DFT results

We ran r²SCAN on an O atom (neighbours Zn at 1.98 Å (which has 4 O), Zn at 2.00 Å (4 O), Zn at 2.16 Å (4 O), In at 2.20 Å (5 O); 1.61 Å from the defect) at an O vacancy (charge +2; the missing O was bonded to 1 In and 3 Zn; nearest metals Zn at 1.8 Å, Zn at 2.0 Å, In at 2.7 Å, Zn at 2.7 Å and In at 3.3 Å) in amorphous In-Zn mixed oxide with a molar In-to-Zn ratio of 2:1 (remark: not checked against measurements; a learned potential made the glass; without the cell's charged background, about 0.2 eV higher per unit of positive charge; with the core hole its sign may differ) and found that its initial-state O 1s core-level shift (CLS) from the mean O binding energy in the defect-free film is 0.81 eV and its defect-induced initial-state shift in the O 1s binding energy of the same atom is 0.81 eV.
We ran r²SCAN on an O atom (bonded to 2 In and 1 Ga; 3.66 Å from the defect) at an O vacancy (charge +2; the missing O was bonded to 2 In, 1 Ga and 1 Zn; nearest metals Ga at 2.0 Å, In at 2.1 Å, Zn at 2.2 Å, In at 2.2 Å and In at 3.4 Å) in amorphous InGaZnO_x (In/Ga/Zn molar ratio 3/2/1) (remark: not checked against measurements; a learned potential made the glass; without the cell's charged background, about 0.2 eV higher per unit of positive charge; with the core hole its sign may differ) and found that its initial-state O 1s core-level shift (CLS) from the mean O binding energy in the defect-free film is 0.07 eV and its defect-induced initial-state shift in the O 1s binding energy of the same atom is 0.10 eV.
We ran r²SCAN on an O atom (bonded to 2 In and 1 Zn; to 3 In and 1 Zn without the defect; 3.26 Å from the defect) at an O vacancy holding one H (charge +1; as H on metal; the missing O was bonded to 3 In; nearest metals In at 2.1 Å, In at 2.3 Å, In at 2.5 Å, Zn at 3.4 Å and In at 3.5 Å) in amorphous In-Ga-Zn oxide (In:Ga:Zn = 5:1:6) (remark: not checked against measurements; a learned potential made the glass; without the cell's charged background, about 0.2 eV higher per unit of positive charge; with the core hole its sign may differ) and found that its initial-state O 1s core-level shift (CLS) from the mean O binding energy in the defect-free film is 0.06 eV and its defect-induced initial-state shift in the O 1s binding energy of the same atom is -0.03 eV.
When an O atom (bonded to 2 In and 1 Ga; 2.60 Å from the defect) at an O vacancy holding one H (charge -1; as H on metal; the missing O was bonded to 2 In and 2 Ga; nearest metals In at 1.9 Å, Ga at 1.9 Å, Ga at 2.1 Å, In at 2.6 Å and Ga at 3.5 Å) in amorphous In-Ga mixed oxide with a molar In-to-Ga ratio of 2:1 is calculated with r²SCAN (remark: not checked against measurements; a learned potential made the glass; metals trap two of the electrons, and in HSE06 such forms are almost never as stable as charge +1; without the cell's charged background, about 0.2 eV higher per unit of positive charge; with the core hole its sign may differ), the initial-state O 1s core-level shift (CLS) from the mean O binding energy in the defect-free film is 0.02 eV and the defect-induced initial-state shift in the O 1s binding energy of the same atom is 0.01 eV.
We ran r²SCAN on an O atom (bonded to 1 In and 3 Zn; 2.77 Å from the defect) at an O vacancy with one H 2.1 Å away (charge -1; as H on metal; the missing O was bonded to 1 In and 3 Zn; the metals nearest to the vacant site are Zn at 1.6 Å, Zn at 1.9 Å, In at 2.0 Å, Zn at 2.7 Å and Zn at 3.3 Å) in amorphous In-Ga-Zn oxide (In:Ga:Zn = 3:1:1) (remark: not checked against measurements; a learned potential made the glass; it may ionize in a larger cell; metals trap two of the electrons, and in HSE06 such forms are almost never as stable as charge +1; without the cell's charged background, about 0.2 eV higher per unit of positive charge; with the core hole its sign may differ) and found that its initial-state O 1s core-level shift (CLS) from the mean O binding energy in the defect-free film is -0.08 eV and its defect-induced initial-state shift in the O 1s binding energy of the same atom is 0.10 eV.
We ran r²SCAN on an O atom (bonded to 1 In and 3 Zn; 3.14 Å from the defect) at an O vacancy with one H 2.3 Å away (charge -1; as H on metal; the missing O was bonded to 1 In and 3 Zn; the metals nearest to the vacant site are In at 1.9 Å, Zn at 2.0 Å, Zn at 2.2 Å, Zn at 2.2 Å and In at 3.0 Å) in amorphous In-Zn mixed oxide with a molar In-to-Zn ratio of 1:1 (remark: not checked against measurements; a learned potential made the glass; it may ionize in a larger cell; metals trap two of the electrons, and in HSE06 such forms are almost never as stable as charge +1; without the cell's charged background, about 0.2 eV higher per unit of positive charge; with the core hole its sign may differ) and found that its initial-state O 1s core-level shift (CLS) from the mean O binding energy in the defect-free film is -0.06 eV and its defect-induced initial-state shift in the O 1s binding energy of the same atom is 0.12 eV.
We ran r²SCAN on an O atom (bonded to 2 Ga and 1 Zn; 3.99 Å from the defect) at interstitial H (charge +1; as a hydroxyl; nearest metals Ga at 2.4 Å, Zn at 2.6 Å, Ga at 2.6 Å, Zn at 3.1 Å and Ga at 3.1 Å) in amorphous Ga-Zn oxide (Ga:Zn = 5:1) (remark: not checked against measurements; a learned potential made the glass; includes a lasting rearrangement of the glass; without the cell's charged background, about 0.2 eV higher per unit of positive charge; with the core hole its sign may differ) and found that its initial-state O 1s core-level shift (CLS) from the mean O binding energy in the defect-free film is 0.34 eV and its defect-induced initial-state shift in the O 1s binding energy of the same atom is 0.43 eV.
When an O atom (bonded to 4 In; 3.66 Å from the defect) at interstitial H (charge -1; as H on metal; nearest metals In at 1.8 Å, In at 2.2 Å, In at 2.8 Å, In at 3.0 Å and In at 3.3 Å) in amorphous In-Zn mixed oxide with a molar In-to-Zn ratio of 5:1 is calculated with r²SCAN (remark: not checked against measurements; a learned potential made the glass; the structure isn't a minimum in HSE06; usually not the lowest form at this charge; without the cell's charged background, about 0.2 eV higher per unit of positive charge; with the core hole its sign may differ), the initial-state O 1s core-level shift (CLS) from the mean O binding energy in the defect-free film is 0.18 eV and the defect-induced initial-state shift in the O 1s binding energy of the same atom is 0.01 eV.